| Formula | Symmetry | Theory | Formation energy [eV per atom] |
|---|---|---|---|
| Y6CSe3S2 | C2/m | PBEsol | -1.81 |
| Zr4NiGa | I422 | r2SCAN+rVV10 | -0.39 |